Simulation summary

| Crystal | Symmetry | System | Method | Remark | Result |
|---|---|---|---|---|---|
| wurtzite MgSe | - | - | PET-OMAD-S (machine-learned potential) | - | shear modulus (Hill average) 11.25 GPa; Young's modulus (Hill average) 31.34 GPa; energy relative to the zinc blende structure -5.69 meV/atom; Poisson's ratio (Hill average) 0.393; longitudinal speed of sound in a polycrystal 4.409 km/s; transverse speed of sound in a polycrystal 1.852 km/s |
| In5P4As | R3m | - | PET-OMat-S (machine-learned potential) | - | shear modulus (Hill average) 29.81 GPa; Young's modulus (Hill average) 75.92 GPa; elastic constant C11 101.7 GPa; elastic constant C12 36.65 GPa; elastic constant C13 29.11 GPa; elastic constant C33 109.3 GPa |
| SrSn4Se5 | Immm | - | PET-OMAD-S (machine-learned potential) | - | shear modulus (Hill average) 22.15 GPa; Young's modulus (Hill average) 57.26 GPa; Poisson's ratio (Hill average) 0.293; longitudinal speed of sound in a polycrystal 3.595 km/s; transverse speed of sound in a polycrystal 1.946 km/s; elastic Debye temperature 215.0 K |
| MgPt6Cu | Fm-3m | - | LDA | - | shear modulus (Hill average) 91.43 GPa; Young's modulus (Hill average) 244.7 GPa; elastic constant C11 336.5 GPa; elastic constant C12 209.8 GPa; elastic constant C44 116.9 GPa; Poisson's ratio (Hill average) 0.338 |
| HfScCu | P4/nmm | - | MACE-MPA-0 (machine-learned potential) | - | shear modulus (Hill average) 44.04 GPa; Young's modulus (Hill average) 110.3 GPa; elastic constant C11 141.7 GPa; elastic constant C12 37.99 GPa; elastic constant C13 52.30 GPa; elastic constant C33 103.0 GPa |
| CaB2Te4 | Cccm | - | SevenNet-0 (machine-learned potential) | - | shear modulus (Hill average) 16.77 GPa; Young's modulus (Hill average) 44.03 GPa; Poisson's ratio (Hill average) 0.313; longitudinal speed of sound in a polycrystal 3.515 km/s; transverse speed of sound in a polycrystal 1.835 km/s; elastic Debye temperature 203.1 K |
| NaAuTe | F-43m | - | optB88-vdW | - | shear modulus (Hill average) 19.99 GPa; Young's modulus (Hill average) 53.02 GPa; elastic constant C11 68.66 GPa; elastic constant C12 41.94 GPa; elastic constant C44 26.19 GPa; Poisson's ratio (Hill average) 0.326 |
| Cd2SnSiAs4 | I-4 | - | PBEsol | - | shear modulus (Hill average) 27.50 GPa; Young's modulus (Hill average) 71.62 GPa; elastic constant C11 86.67 GPa; elastic constant C12 47.26 GPa; elastic constant C13 48.97 GPa; elastic constant C33 79.52 GPa |
| In4AlPAs4 | Imm2 | - | SOGGA11 | - | shear modulus (Hill average) 21.51 GPa; Young's modulus (Hill average) 57.77 GPa; Poisson's ratio (Hill average) 0.343; Vickers hardness (empirical estimate) 3.248 GPa; longitudinal speed of sound in a polycrystal 4.234 km/s |
| ZrGeO4 | I41/a | at 5 GPa | PET-OMAD-S (machine-learned potential) | - | shear modulus (Hill average) 93.74 GPa; Young's modulus (Hill average) 248.8 GPa; elastic constant C11 422.3 GPa; elastic constant C12 188.6 GPa; elastic constant C13 150.6 GPa; elastic constant C33 353.2 GPa |
| GdTi2Mn3 | P4/mmm | - | MACE-MPA-0 (machine-learned potential) | not the ground state | shear modulus (Hill average) 37.78 GPa; Young's modulus (Hill average) 96.28 GPa; elastic constant C11 123.0 GPa; elastic constant C12 30.96 GPa; elastic constant C13 48.33 GPa; elastic constant C33 143.8 GPa |
| Hf3Rh3Ni2B | P-62m | - | MACE-MPA-0 (machine-learned potential) | - | shear modulus (Hill average) 69.45 GPa; Young's modulus (Hill average) 185.6 GPa; elastic constant C11 307.1 GPa; elastic constant C12 151.9 GPa; elastic constant C13 142.8 GPa; elastic constant C33 231.1 GPa |
| PtNi2Ga3 | P4/mmm | - | PET-OMat-S (machine-learned potential) | - | shear modulus (Hill average) 26.22 GPa; Young's modulus (Hill average) 74.35 GPa; elastic constant C11 165.2 GPa; elastic constant C12 140.2 GPa; elastic constant C13 146.1 GPa; elastic constant C33 164.4 GPa |
| CsKBrI | R3m | - | PET-OMat-S (machine-learned potential) | - | shear modulus (Hill average) 5.26 GPa; Young's modulus (Hill average) 13.47 GPa; elastic constant C11 16.25 GPa; elastic constant C12 6.26 GPa; elastic constant C13 7.92 GPa; elastic constant C33 15.69 GPa |
| Ti4W5 | P-3m1 | - | PET-OMat-S (machine-learned potential) | - | shear modulus (Hill average) 30.51 GPa; Young's modulus (Hill average) 86.58 GPa; elastic constant C11 216.5 GPa; elastic constant C12 150.3 GPa; elastic constant C13 155.8 GPa; elastic constant C33 250.1 GPa |
| Ca2SrTi2O7 | I4/mmm | - | MACE-MPA-0 (machine-learned potential) | - | shear modulus (Hill average) 89.71 GPa; Young's modulus (Hill average) 225.4 GPa; elastic constant C11 275.6 GPa; elastic constant C12 80.63 GPa; elastic constant C13 99.80 GPa; elastic constant C33 275.7 GPa |
| Sn3Si7 | I-4m2 | - | SevenNet-l3i5 (machine-learned potential) | - | shear modulus (Hill average) 26.87 GPa; Young's modulus (Hill average) 71.21 GPa; elastic constant C11 109.4 GPa; elastic constant C12 43.41 GPa; elastic constant C13 51.82 GPa; elastic constant C33 98.01 GPa |
| TaW2VP4 | C2 | - | SevenNet-0 (machine-learned potential) | - | shear modulus (Hill average) 67.39 GPa; Young's modulus (Hill average) 181.4 GPa; Poisson's ratio (Hill average) 0.346; longitudinal speed of sound in a polycrystal 5.275 km/s; transverse speed of sound in a polycrystal 2.560 km/s; elastic Debye temperature 350.4 K |
| Hg2Zn4Se3Te3 | P3m1 | - | Stillinger-Weber (force field) | - | shear modulus (Hill average) 21.33 GPa; Young's modulus (Hill average) 57.05 GPa; elastic constant C11 91.09 GPa; elastic constant C12 45.65 GPa; elastic constant C13 40.67 GPa; elastic constant C33 90.50 GPa |
| Cr8NiPd | Cmmm | - | MACE-MPA-0 (machine-learned potential) | doubtful: the cell is unstable against strain in DFT | shear modulus (Hill average) 65.83 GPa; Young's modulus (Hill average) 176.5 GPa; Poisson's ratio (Hill average) 0.341; longitudinal speed of sound in a polycrystal 5.846 km/s; transverse speed of sound in a polycrystal 2.875 km/s; elastic Debye temperature 418.5 K |
| IrAsS | Pca21 | - | PET-OMAD-S (machine-learned potential) | - | shear modulus (Hill average) 97.73 GPa; Young's modulus (Hill average) 245.5 GPa; Poisson's ratio (Hill average) 0.256; longitudinal speed of sound in a polycrystal 5.381 km/s; transverse speed of sound in a polycrystal 3.082 km/s; elastic Debye temperature 403.8 K |
| Sc2CuGa | P4/mmm | - | PET-OMAD-S (machine-learned potential) | - | shear modulus (Hill average) 41.70 GPa; Young's modulus (Hill average) 107.5 GPa; elastic constant C11 153.7 GPa; elastic constant C12 27.22 GPa; elastic constant C13 71.11 GPa; elastic constant C33 115.7 GPa |
| NaCdIrH6 | F-43m | - | MACE-MPA-0 (machine-learned potential) | - | shear modulus (Hill average) 28.86 GPa; Young's modulus (Hill average) 75.19 GPa; elastic constant C11 104.0 GPa; elastic constant C12 43.29 GPa; elastic constant C44 27.92 GPa; Poisson's ratio (Hill average) 0.303 |
| TaWRe2P4 | Fmm2 | - | PET-OMat-S (machine-learned potential) | - | shear modulus (Hill average) 112.8 GPa; Young's modulus (Hill average) 288.1 GPa; Poisson's ratio (Hill average) 0.277; longitudinal speed of sound in a polycrystal 5.481 km/s; transverse speed of sound in a polycrystal 3.045 km/s; elastic Debye temperature 412.3 K |
| BaSr3Cl4F4 | I4mm | - | SevenNet-0 (machine-learned potential) | - | shear modulus (Hill average) 13.10 GPa; Young's modulus (Hill average) 35.88 GPa; elastic constant C11 89.26 GPa; elastic constant C12 25.96 GPa; elastic constant C13 25.22 GPa; elastic constant C33 82.49 GPa |
| TaMoN2 | Cmc21 | - | PET-OMAD-S (machine-learned potential) | - | shear modulus (Hill average) 178.9 GPa; Young's modulus (Hill average) 455.1 GPa; Poisson's ratio (Hill average) 0.272; longitudinal speed of sound in a polycrystal 6.811 km/s; transverse speed of sound in a polycrystal 3.812 km/s; elastic Debye temperature 580.9 K |
| CaTi2Ir2 | I4/mmm | - | MACE-MPA-0 (machine-learned potential) | - | shear modulus (Hill average) 35.10 GPa; Young's modulus (Hill average) 95.64 GPa; elastic constant C11 154.4 GPa; elastic constant C12 90.43 GPa; elastic constant C13 98.69 GPa; elastic constant C33 160.3 GPa |
| LaScGe2 | Amm2 | - | MACE-MPA-0 (machine-learned potential) | - | shear modulus (Hill average) 33.58 GPa; Young's modulus (Hill average) 86.83 GPa; Poisson's ratio (Hill average) 0.293; longitudinal speed of sound in a polycrystal 4.457 km/s; transverse speed of sound in a polycrystal 2.412 km/s; elastic Debye temperature 279.1 K |
| Ba3B2Sn3O12 | P-62m | - | PBEsol | - | shear modulus (Hill average) 46.56 GPa; Young's modulus (Hill average) 125.4 GPa; elastic constant C11 215.2 GPa; elastic constant C12 96.64 GPa; elastic constant C13 93.30 GPa |
| TaVNi2Al2 | P-4m2 | - | vdW-DF3-opt2 | - | shear modulus (Hill average) 79.08 GPa; Young's modulus (Hill average) 203.3 GPa; elastic constant C11 264.8 GPa; elastic constant C12 106.2 GPa; elastic constant C13 102.0 GPa; elastic constant C33 269.1 GPa |
| Ba2ZnAl7 | P-4m2 | - | HSE06 | - | shear modulus (Hill average) 33.05 GPa; Young's modulus (Hill average) 82.27 GPa; elastic constant C11 101.4 GPa; elastic constant C12 20.96 GPa; elastic constant C13 32.39 GPa; elastic constant C33 111.2 GPa |
| LaTaNbIr2 | I-4m2 | - | PET-OMAD-S (machine-learned potential) | - | shear modulus (Hill average) 46.24 GPa; Young's modulus (Hill average) 126.3 GPa; elastic constant C11 241.9 GPa; elastic constant C12 148.1 GPa; elastic constant C13 108.8 GPa; elastic constant C33 212.1 GPa |